DFT results

1. Ag₂AuIn [F-43m, no. 216]: HSE density of electronic states g(E) within roughly 0.2 eV on either side of the Fermi level 0.230 states/eV per atom
2. ZrTaSi [Imma, no. 74]: GGA-PBEsol density of electronic states g(E) within roughly 0.2 eV on either side of the Fermi level 0.704 states/eV per atom, G_VRH 86.87 GPa, aggregate Young's modulus Y (VRH) 222.1 GPa, Drude ħω_p (rms average over x, y and z) 4.111 eV, (ρλ)_avg over directions 12.76 10⁻¹⁶ Ω m², ν_VRH 0.278
3. LaYPdZn [Amm2, no. 38]: BEEF-vdW density of electronic states g(E) within roughly 0.2 eV on either side of the Fermi level 1.104 states/eV per atom, avg. Fermi velocity vF 2.473 10⁵ m/s
4. SrPb2Bi [P4/mmm], -1.6% biaxial strain in the (110) plane: HSE density of electronic states g(E) within roughly 0.2 eV on either side of the Fermi level 0.514 states/eV per atom, avg. Fermi velocity vF 6.513 10⁵ m/s, strain energy 3.611 meV per atom, mean in-plane stress (negative in compression) -1.160 GPa
5. Pt₂CoAl₃ [P4/mmm, no. 123], under uniaxial strain of +1.5% in the [110] direction: AM05 density of electronic states g(E) within roughly 0.2 eV on either side of the Fermi level 0.596 states/eV per atom
6. Hf₃Cu₂ [I4/mmm, no. 139], pressure: 4 GPa: HISS density of electronic states g(E) within roughly 0.2 eV on either side of the Fermi level 0.480 states/eV per atom
7. Ba2Cu [I4/mmm], on the lattice of Ba2Ag: HSE density of electronic states g(E) within roughly 0.2 eV on either side of the Fermi level 0.940 states/eV per atom, avg. Fermi velocity vF 4.141 10⁵ m/s
8. NbNi5 [F-43m]: HSE density of electronic states g(E) within roughly 0.2 eV on either side of the Fermi level 0.439 states/eV per atom, G_VRH 110.3 GPa, aggregate Young's modulus Y (VRH) 285.4 GPa, elastic modulus C11 361.6 GPa, elastic modulus C12 164.9 GPa, elastic modulus C44 119.1 GPa
9. ScPt₈ [I4/mmm, no. 139]: r²SCAN-L density of electronic states g(E) within roughly 0.2 eV on either side of the Fermi level 1.004 states/eV per atom
10. TaMo2Pt [Ama2]: r²SCAN density of electronic states g(E) within roughly 0.2 eV on either side of the Fermi level 0.989 states/eV per atom
11. Sc2Zr2FeRuCo2 [I4mm]: optB88-vdW density of electronic states g(E) within roughly 0.2 eV on either side of the Fermi level 0.426 states/eV per atom
12. WNb₂Si₂ [P4/mbm, no. 127]: DFT-LDA density of electronic states g(E) within roughly 0.2 eV on either side of the Fermi level 0.578 states/eV per atom
13. B2 TiRu [Pm-3m]: r²SCAN density of electronic states g(E) within roughly 0.2 eV on either side of the Fermi level 0.222 states/eV per atom, avg. Fermi velocity vF 7.463 10⁵ m/s
14. Sc₂Pd₂LiAu [Amm2, no. 38]: HSE12s density of electronic states g(E) within roughly 0.2 eV on either side of the Fermi level 0.540 states/eV per atom
15. BaIr₂Ni [R3m, no. 160]: r²SCAN+rVV10 density of electronic states g(E) within roughly 0.2 eV on either side of the Fermi level 0.949 states/eV per atom, avg. Fermi velocity vF 1.070 10⁵ m/s
16. Nb2Ti2CN [Pm]: r²SCAN density of electronic states g(E) within roughly 0.2 eV on either side of the Fermi level 0.439 states/eV per atom, Drude ħω_p (rms average over x, y and z) 2.986 eV, (ρλ)_avg over directions 18.41 10⁻¹⁶ Ω m²
17. ZrNiSi [Imma, no. 74]: r²SCAN density of electronic states g(E) within roughly 0.2 eV on either side of the Fermi level 0.864 states/eV per atom, Drude ħω_p (rms average over x, y and z) 2.975 eV, (ρλ)_avg over directions 15.94 10⁻¹⁶ Ω m²
18. L1₁-ordered PtCu: MS1 density of electronic states g(E) within roughly 0.2 eV on either side of the Fermi level 0.429 states/eV per atom, avg. Fermi velocity vF 7.349 10⁵ m/s
19. CrCu₅ [P4/mmm, no. 123]: GGA-PBEsol (remark: not the ground state; doubtful) density of electronic states g(E) within roughly 0.2 eV on either side of the Fermi level 0.507 states/eV per atom, G_VRH 66.19 GPa, aggregate Young's modulus Y (VRH) 177.6 GPa, elastic modulus C11 325.8 GPa, elastic modulus C12 88.62 GPa, elastic modulus C13 148.9 GPa
20. Sc₂TaZn₆ [P6/mmm, no. 191]: rVV10 density of electronic states g(E) within roughly 0.2 eV on either side of the Fermi level 0.564 states/eV per atom
21. InScCu2O2Te2 [P4mm]: HSE density of electronic states g(E) within roughly 0.2 eV on either side of the Fermi level 0.203 states/eV per atom
22. VWPt₆ [P-6m2, no. 187]: GGA-PBEsol density of electronic states g(E) within roughly 0.2 eV on either side of the Fermi level 0.666 states/eV per atom, G_VRH 114.0 GPa, aggregate Young's modulus Y (VRH) 303.0 GPa, elastic modulus C11 482.4 GPa, elastic modulus C12 212.6 GPa, elastic modulus C13 201.2 GPa
23. Ca₂AgCd [Fm-3m, no. 225], in the Ca₂AgIn lattice: OFR2 density of electronic states g(E) within roughly 0.2 eV on either side of the Fermi level 0.787 states/eV per atom, avg. Fermi velocity vF 6.063 10⁵ m/s
24. SrPtGa [P63/mmc]: vdW-DF2 density of electronic states g(E) within roughly 0.2 eV on either side of the Fermi level 0.607 states/eV per atom